Calculated properties

When electron-induced dipolar dissociation (DD) of an isolated Al(OH$_2$) molecule into [H$_2$O]⁺ and Al⁻ is calculated with B2GP-PLYP-D3(BJ)//ωB97X-D3(BJ) (remark: not checked against measurements; a structure keeps a stray imaginary mode; the neutral has a lower form), the 0 K thermochemical threshold energy is 12.48 eV.
We ran r2SCAN-D4//ωB97X-D3(BJ) on the gas-phase dissociative ionization e⁻ + RuH2(CO) → RuH(CO) + H⁺ + 2 e⁻ (remark: not checked against measurements) and found that its 0 K thermochemical threshold energy is 16.53 eV.
We ran B2GP-PLYP-D3(BJ)//ωB97X-D3(BJ) on OsI₂⁻ formation by electron attachment to gas-phase OsI₃ with loss of a neutral iodine atom (remark: not checked against measurements) and found that its 0 K thermochemical threshold energy is -0.53 eV.
We ran B2GP-PLYP-D3(BJ)//ωB97X-D3(BJ) on the gas-phase dissociative ionization e⁻ + InEtCl2 → InEtCl⁺ + Cl + 2 e⁻ (remark: not checked against measurements) and found that its 0 K thermochemical threshold energy is 10.65 eV.
When the reaction PO$_2$(OH)(g) + e⁻ → PO$_2$⁻(g) + OH(g) is calculated with ωB97M-V//ωB97X-D3(BJ) (remark: not checked against measurements), the 0 K thermochemical threshold energy is 1.11 eV.
When the gas-phase dissociative electron attachment e⁻ + SiH2(NCO) → SiH2 + NCO⁻ is calculated with CCSD(T)//ωB97X-D3(BJ) (remark: not checked against measurements), the 0 K thermochemical threshold energy is 0.38 eV.
When the gas-phase ion-pair formation e⁻ + CrO2Br → CrOBr⁺ + O⁻ + e⁻ is calculated with CCSD(T)//ωB97X-D3(BJ) (remark: not checked against measurements; some of this molecule's thresholds have a large triples correction; spin-contaminated; a ground state's spin is unsure), the 0 K thermochemical threshold energy is 12.42 eV.
When the gas-phase dissociative electron attachment e⁻ + c-C5F10 → C5F9 (SMILES F[C]1C(F)(F)C(F)(F)C(F)(F)C1(F)F) + F⁻ (parent molecule: decafluorocyclopentane) is calculated with B2GP-PLYP-D3(BJ)//ωB97X-D3(BJ) (remark: not checked against measurements), the 0 K thermochemical threshold energy is 1.32 eV.
We ran ωB97M-V//ωB97X-D3(BJ) on the gas-phase dissociative ionization e⁻ + AlMe(nBu) → Al(nBu) + CH3⁺ + 2 e⁻ (remark: not checked against measurements) and found that its 0 K thermochemical threshold energy is 11.57 eV.
When the gas-phase dissociative electron attachment e⁻ + (CH2SiCl2)2 → C2H3Cl4Si2 (SMILES Cl[Si]1(Cl)[CH][Si](Cl)(Cl)C1) + H⁻ (parent molecule: 1,1,3,3-tetrachloro-1,3-disilacyclobutane) is calculated with ωB97M-V//ωB97X-D3(BJ) (remark: not checked against measurements), the 0 K thermochemical threshold energy is 3.48 eV.
We ran r2SCAN-D4//ωB97X-D3(BJ) on the gas-phase dissociative electron attachment e⁻ + Hf(OiPr)4 → Hf(OiPr)3 + OiPr⁻ (remark: not checked against measurements) and found that its 0 K thermochemical threshold energy is 3.29 eV.
When the gas-phase dissociative electron attachment e⁻ + GeCl3(NEtMe) → GeCl2(NEtMe) + Cl⁻ is calculated with r2SCAN-D4//ωB97X-D3(BJ) (remark: not checked against measurements), the 0 K thermochemical threshold energy is 0.05 eV.